Computed values

r2SCAN + spin-orbit coupling predicts that C<sub>4</sub>H<sub>20</sub>MnN<sub>2</sub>O<sub>10</sub>S<sub>2</sub> (P-1) has a MAE/V of 0.0080 MJ/m³ and a MAE of 0.016 meV per magnetic atom.